DFT results

vdW-DF2 gives Sn4PbMgSe3S3 (No. 10) a mean electron effective mass of 0.23 m_e.
PET-OMat-S (machine-learned potential) predicts that W5Cr3 (No. 229) has a shear modulus (Hill average) of 126.2 GPa, a Young's modulus (Hill average) of 327.5 GPa, an elastic constant C11 of 462.4 GPa, an elastic constant C12 of 173.6 GPa, an elastic constant C44 of 115.3 GPa and a Poisson's ratio (Hill average) of 0.298.
HSE06 gives Ru2MoTi3 (No. 123) a lowest optical phonon at the zone centre (negative if imaginary) of 107.2 cm⁻¹.
optB88-vdW gives LiCsGeF6 (No. 149) (under biaxial strain of +3% in the (0001) plane) a computed smallest direct gap of 5.556 eV.